additional Br atom in a-Ti<sub>42</sub>Si<sub>8</sub>N<sub>50</sub>, in one cell, at the highest saddle of the easiest endless path, with nearby atoms Ti 2.33, Si 2.39, Ti 2.49, Ti 2.55, N 2.60, N 2.65, N 2.66 Å away by DFT (r2SCAN) (remark: a learned potential made the glass) -> Bader charge on Br -0.64 e, est. partial vol. of Br 17.9 Å³, largest shift in a host atom's position (one nitrogen atom) 1.33 Å
reactant complex (RC) for the ligand-exchange reaction W(CH<sub>3</sub>)<sub>6</sub> + Zn(C<sub>2</sub>H<sub>5</sub>)<sub>2</sub> → W(C<sub>2</sub>H<sub>5</sub>)(CH<sub>3</sub>)<sub>5</sub> + Zn(C<sub>2</sub>H<sub>5</sub>)(CH<sub>3</sub>) in the gas phase, singlet state by ωB97X-D3(BJ) -> entropy minus the summed entropies of the isolated reactants, all at 1 bar and 298 K -180.9 J/(mol K), q<sub>Hirshfeld</sub> (first reactant fragment) 0.02 e
bare Ag(111), ordered monolayer of the sulfonic acid C4H10O3S (R-SO3H → RSO3* + ½ H2, R = butyl) by rev-vdW-DF2 (remark: not checked against measurements; a small difference, which magnifies errors) -> incremental reaction energy per added molecule (3.47 → 3.97 nm⁻², negative if exothermic) -1.6 eV, incremental reaction energy per added molecule (3.97 → 4.63 nm⁻², negative if exothermic) -0.8 eV
Si-rich a-SiN:H with 13 at.% H (Si<sub>52</sub>N<sub>56</sub>H<sub>16</sub> model), reaction Si-N + HCl → Si-Cl + H-N of one molecule with one Si-N bond, at one 1.78 Å bond selected for its low-energy transition state, attacked Si coordinated to 3 N and 1 Si, leaving N to 3 Si at 103° and 113° to that bond by r²SCAN+rVV10 (remark: this method missed its lab check on reaction energies; the glass is a bond-switching model; the attacked bond doesn't fully break) -> reaction energy relative to the gas-phase molecule and the pristine glass (negative = exothermic) -0.78 eV
MoSi<sub>2</sub> (I4/mmm), stoichiometric compound by r²SCAN + transition-state theory with r²SCAN vibrations (remark: this method missed its lab check on diffusion in compounds; uses lower magnetic states in which it wasn't relaxed; may not be converged with the cell's size; a lower path may exist) -> local Arrhenius slope −k<sub>B</sub> ∂ln D/∂(1/T) at 300 °C for net-transport, non-tracer D of whole formula units within the basal plane 6.97 eV, log10 of the mass-transport (not tracer) diffusion coefficient of whole formula units in cm²/s at 100 °C in the basal plane -92.5, log10 of the mass-transport (not tracer) diffusion coefficient of whole formula units in cm²/s at 300 °C in the basal plane -59.7, log10 of the mass-transport (not tracer) diffusion coefficient of whole formula units in cm²/s at 400 °C in the basal plane -50.6, pre-exponential factor of the net-transport (non-tracer) diffusion coefficient of whole formula units in the basal plane 40 cm²/s, activation volume of the effective mass-transport diffusion coefficient of complete formula units, non-tracer, ⊥ c 1.25 atomic volumes
a-In<sub>2</sub>O<sub>3</sub>, O atom (neighbours In at 2.10 Å (which has 5 O), In at 2.15 Å (6 O), In at 2.23 Å (6 O); 1.64 Å from the defect) at an O vacancy holding one H (charge +1; as H on metal; the missing O was bonded to 4 In; nearest metals In at 2.3 Å, In at 2.4 Å, In at 2.5 Å, In at 2.5 Å and In at 3.0 Å) by DFT (r2SCAN) (remark: not checked against measurements; a learned potential made the glass; without the cell's charged background, about 0.2 eV higher per unit of positive charge; with the core hole its sign may differ) -> initial-state O 1s binding energy relative to the average for oxygen in the defect-free film -0.02 eV, O 1s BE shift (initial state only, same atom, defective minus pristine) 0.36 eV
reaction Si2H6* → 2 SiH3* on Si-terminated tetragonal WSi2(112) precovered with 14.5 Si per nm², 1.24 nm² of surface per periodic cell by harmonic transition-state theory on rev-vdW-DF2 (remark: this method missed its lab check on clean surfaces' barriers; the surface itself rearranges; the layer rearranges into a lower form than its reference; an adsorbed state may be short-lived; the search may have missed a lower arrangement of the layer) -> base-10 logarithm of the forward reaction rate constant in s⁻¹ at 200 °C 0.6, base-10 logarithm of the forward reaction rate constant in s⁻¹ at 300 °C 2.4, base-10 logarithm of the forward reaction rate constant in s⁻¹ at 400 °C 3.7
cristobalite-like GeSe<sub>2</sub> (I-42d), interstitial Fe atom (Fe<sub>i</sub>) by hybrid DFT (HSE06) (remark: this charge state isn't settled) -> shortest Fe–Se separation, defect charge +2 2.52 Å, shortest Fe–Se separation, defect charge +1 2.47 Å, shortest Fe–Se separation, defect charge 0 2.43 Å, shortest Fe–Se separation, defect charge -2 2.41 Å
4H-SiC, Mg–Mg complex (Mg<sub>Si</sub>–Mg<sub>Si</sub>), on two quasi-cubic Si lattice sites, total spin moment 2 μB in the -2 charge state and 1 μB in the -3 charge state by HISS (remark: the spin is unsure; the pair isn't bound at some charges; this method missed its lab check) -> (2−/3−) triple acceptor level above the valence band 1.68 eV, (2−/3−) triple acceptor level below the conduction band 2.00 eV
interstitial Ir in amorphous SiOCN containing 11% H, +3 charge state, Fermi level at the middle of the gap, averaged over supercells using the most stable site in each by HSE06 on r²SCAN geometries (remark: not checked against measurements; the glass is a bond-switching model; charge or spin leaves the guest in some cells) -> solution energy referenced to the isolated Ir atom 2.34 eV
AuAl2 (Fm-3m), Br trapped at a vacancy of Al by PBEsol on rescaled r²SCAN geometries (remark: not checked against measurements; the lowest interstitial has a host atom off its site, which may take a high barrier to reach; in the undisturbed crystal it would dissolve less, bind to vacancies much more strongly and perhaps move faster) -> log10 of the vacancy-to-host-atom ratio at which half of the bromine is trapped at 100 °C -35.6, log10 of the vacancy-to-host-atom ratio at which half of the bromine is trapped at 400 °C -19.6, log10 of the vacancy-to-host-atom ratio at which half of the bromine is trapped at 800 °C -12.2
uncovered MgO(100), band of the symmetric C-H stretch of CH3 bonded to Si (2 modes per cell) at the reacting site after the step SiMe3(NMe2) → SiMe3* + NMe2*, cell covering 1.4 square nanometres by rev-vdW-DF2 (remark: the product may have lower forms) -> avg. bond length (stretching bonds) 1.103 Å
amorphous Ga-Zn mixed oxide with a molar Ga-to-Zn ratio of 1:5, Zn atom (bonded to 4 O; 3.14 Å from the defect) at an O vacancy holding one H (charge +1; as H on metal; the missing O was bonded to 4 Zn; nearest metals Zn at 1.8 Å, Zn at 1.9 Å, Zn at 2.6 Å, Zn at 2.7 Å and Zn at 3.1 Å) by LAK on r²SCAN geometries (remark: such values missed their lab check; a learned potential made the glass) -> QCC C_Q for Zn-67 29.3 MHz
gaseous SiF2(OH), name: difluoro(hydroxo)silicon by G0W0@ωB97X-D3(BJ)//ωB97X-D3(BJ) (remark: not checked against measurements) -> binding energy of occupied level 1, counted from the highest, with levels of like energy grouped 10.0 eV, binding energy of occupied level 2, counted from the highest, with levels of like energy grouped 13.7 eV, binding energy of occupied level 3, counted from the highest, with levels of like energy grouped 14.5 eV, binding energy of occupied level 4, counted from the highest, with levels of like energy grouped 15.0 eV, binding energy of occupied level 5, counted from the highest, with levels of like energy grouped 15.9 eV, binding energy of occupied level 6, counted from the highest, with levels of like energy grouped 16.4 eV
hydroxylated α-Al<sub>2</sub>O<sub>3</sub>(0001) surface with 15.3 bridging OH groups per nm², C atom (bonded to 3 H and O; one of 4 alike) of intact adsorbed Zr(OMe)4, adsorbate coverage of 0.73 per nm² by HSE06 ΔSCF on r²SCAN+rVV10 geometries (remark: its lab check passed, but had no case like this) -> C 1s binding energy (referenced to the vacuum level of the adsorbate-free surface, calibrated to one measured line) 290.12 eV
baddeleyite-type HfO<sub>2</sub>, vacancy–Nb complex (Vac<sub>O</sub>–Nb<sub>Hf</sub>), charge 0, spin 1/2, on the O site with 4 Hf at a mean 2.20 Å, about C1 symmetry, nucleus: Hf with 7 O at 2.04 to 2.26 Å, 3.32 Å from the atom with the most spin by hybrid DFT (HSE06) (remark: hardly checked against measurements for such a metal; the isotropic part lacks core polarization) -> isotropic component of the ¹⁷⁷Hf hyperfine tensor 7.27 MHz, ¹⁷⁷Hf anisotropic hyperfine parameter b (A∥ = a + 2b) 0.28 MHz